Simulation summary

r2SCAN gives In migration along the Σ5 (210)[001] symmetric tilt grain boundary in fcc Rh (remark: this method missed its lab check) an activation energy including any defect formation (along [001]) of 2.30 eV, an activation energy including any defect formation (along [1-20]) of 2.55 eV, an activation energy in the easiest direction minus the bulk's of -1.13 eV and an activation energy in the easiest direction minus the bulk's, plus the segregation energy of -1.89 eV.